HISS gives Zr(Ti) in TaTiN (P3m1) (Zr doping level: 25%) a density of states N(E) averaged over approximately EF ± 0.4 eV of 0.228 states/eV per atom.
DFT (PBEsol) predicts that neutral V(Zn) in Zn2Pd5La5 (C2/m) (36-atom supercell) has a density of states N(E) averaged over approximately EF ± 0.4 eV of 0.685 states/eV per atom.